Computed values

Task: estimate the GGA-PBEsol result for a 2-atom Zn cluster on bare TiN(111), ending in Ti (lowest flat-lying form) (remark: the slab's magnetism may be an artefact).
Answer: shortest intracluster Zn–Zn distance 2.79 Å, closest contact with a surface Ti atom 2.55 Å, net atomic charge summed over the cluster, Bader method -0.98 e, net spin magnetization of the cluster by Hirshfeld partitioning 0.0 Bohr magnetons and adhesion energy from a single-point free-cluster reference at the supported geometry (positive if bound) 3.77 eV

Task: estimate the r2SCAN with semicore states result for an In atom (bonded to 6 O at 2.06 to 2.57 Å) in a-In2O3 (undefected host, quenched structure no. 3) (remark: such values missed their lab check, which had only other elements; a learned potential made the glass).
Answer: ¹¹⁵In nuclear quadrupole coupling constant (C_Q) -323 MHz

Task: estimate the optB88-vdW//rev-vdW-DF2 result for the reaction BH2N(C(CH3)(NCH3))(CH3)* → Me-amd* + BH2* on Ru(10-15) (Me-amd: N,N'-dimethylacetamidinate) (remark: the same calculation in rev-vdW-DF2 missed its lab check).
Answer: ETS − EIS, with the adsorbed reactant as initial state 0.77 eV and transition-state energy relative to the gas-phase reactant -2.66 eV

Q: What does optB88-vdW on rev-vdW-DF2 geometries give for an ordered monolayer of the thiol C6H5F9S (R-SH → RS* + ½ H2, R = 1H,1H,2H,2H-perfluorohexyl) on bare Cu(111) surface (surface density 3.64 molecules per nm², 2 in each cell) (remark: not checked against measurements; noisy by about 0.05 eV)?
A: The bare-substrate work function is 5.06 eV.

Task: estimate the HSE result for an O atom (bonded to 2 Si at 1.63 to 1.64 Å with an angle of 134°; 5.4 Å into the amorphous SiO2 from the interface at the C face (000-1) of 4H-SiC) in a stack of SiO2 on the polar planes of SiC (4H polytype, model 4) (remark: one small model of the interface).
Answer: q_O (IAO, ground state) -0.92 e

Q: What does DD-PBE0 + transition-state theory with r2SCAN prefactors give for H interstitial in amorphous Ga-Zn-O (Ga:Zn = 1:2) (156-atom model no. 3) (remark: a learned potential made the glass; the activation energy is too high, to judge by measurements)?
A: The log10 D (cm²/s) at 100 °C, EF at the CBM, with trapping in charge state -1 is -20.6, the log10 D (cm²/s) at 200 °C, EF at the CBM, with trapping in charge state -1 is -16.2, the log10 D (cm²/s) at 300 °C, EF at the CBM, with trapping in charge state -1 is -13.4 and the log10 D (cm²/s) at 400 °C, EF at the CBM, with trapping in charge state -1 is -11.5.

Task: estimate the HSE06 on r2SCAN geometries result for an O atom (bonded to 2 In and 1 Zn; 3.20 Å from the defect) at an O vacancy (charge 0; the missing O was bonded to 4 In; nearest metals In at 2.0 Å, In at 2.1 Å, In at 2.5 Å, In at 2.5 Å and Ga at 3.5 Å) in amorphous InGaZnO4 of low density (5.53 g/cm³) (remark: such values missed their lab check; a learned potential made the glass).
Answer: C_Q (e²qQ/h) of ¹⁷O 5.21 MHz

Task: estimate the r²SCAN result for an O atom (neighbours In at 2.18 Å (which has 6 O), Zn at 2.18 Å (4 O), Zn at 2.20 Å (5 O), In at 2.31 Å (5 O), In at 2.34 Å (6 O); H at 2.30 Å; 2.3 Å from the defect) at interstitial H (charge 0; as H on metal; nearest metals Zn at 1.7 Å, Zn at 2.2 Å, Zn at 2.6 Å, In at 2.6 Å and Zn at 2.6 Å) in amorphous In-Zn oxide (In:Zn = 1:5) (remark: a learned potential made the glass; this form is never the stable one in HSE06).
Answer: ¹⁷O isotropic hyperfine coupling constant -48.9 MHz, oxygen-17 principal hyperfine parameter A of smallest magnitude -26.7 MHz, intermediate-magnitude principal value of the ¹⁷O hyperfine tensor -26.8 MHz and largest-magnitude principal value of the ¹⁷O hyperfine tensor -93.2 MHz